Within HSEsol, K2Ra2BaO4 [R-3m, #166] is found to have a calculated direct gap E_g^dir of 3.49 eV, a calculated E_g (with SOC) of 3.19 eV and a theoretical density of 6.27 g/cm³.
Within r2SCAN+rVV10, CdGeI4 [P-3m1] is found to have a theoretical density of 5.37 g/cm³, a decomposition energy (negative if stable) of 0 meV atom⁻¹ and a cohesive energy of 2.38 eV per atom.
Gd8Hf8O27 [P-4m2, #115] was studied in r2SCAN meta-GGA, where its atomic volume equals 13.6 A^3/atom.
CuAlBr4 [P-42c, #112] was studied in r2SCAN+rVV10, where its energy gain upon hole self-trapping equals 0.01 eV and its self-trapped hole (STH) level above E_v equals 0.23 eV.